Formula & Symmetry & Theory & Lowest optical phonon at the zone centre (negative if imaginary) [cm⁻¹] \\
\hline
RuWMo2 & Fm-3m & DFT-PBE & -65.02 \\